Calculated properties

one Se atom on free-standing pristine monolayer h-BN, at the transition state for passing through by r2SCAN+rVV10 (remark: bonds of the sheet break open) → sheet distortion energy ΔE_dist 11.94 eV, total magnetic moment 0.00 μ_B
one Mo atom on a free-standing 1H-WSe2 monolayer with a top-bottom Se vacancy pair at the closest possible separation, saddle-point geometry for through-sheet diffusion by r2SCAN+rVV10 → E_def(sheet) 4.20 eV
one Cr atom on a free-standing 1H-NbS2 monolayer with a top-bottom S vacancy pair at the closest possible separation, saddle-point geometry for through-sheet diffusion by rev-vdW-DF2 → E_def(sheet) 1.99 eV
Ta adatom on a free-standing 1H-NbS2 monolayer containing a single top-layer S vacancy, saddle-point geometry for through-sheet diffusion by rev-vdW-DF2 → E_def(sheet) 3.46 eV